First-principles data

Crystal	System	Method	Remark	Result
an isolated pair of neutral B and Se atoms	lowest electronic state found, relative to the separate atoms	scalar-relativistic Hartree-Fock	not checked against measurements	E_int at R = 0.35 Å 1022.3 eV; E_int at R = 0.4 Å 731.0 eV; E_int at R = 0.45 Å 525.2 eV; E_int at R = 0.5 Å 383.8 eV; E_int at R = 0.6 Å 217.5 eV; E_int at R = 0.7 Å 132.5 eV
gas-phase dissociative ionization e⁻ + Si(CH2Ph)(OMe)3 → Si(CH2Ph)(OMe)2 + OCH3⁺ (rearranged) + 2 e⁻	-	PBE0-D3(BJ)//ωB97X-D3(BJ)	not checked against measurements	0 K thermochemical threshold energy 12.29 eV